{"compound": "LaF₃ (0001)", "system": "ligand transfer F* + Al(CH3)3 → CH3* + AlF(CH3)2, which hands CH3 to a top La atom (originally bonded to 9 F; already with 2 CH3 in place of as many F), 1.33 nm² surface cell", "method": "r2SCAN+rVV10", "remark": "the ligand ends on another atom", "C···La distance in the product between the atoms meant to bond [angstrom]": 3.72}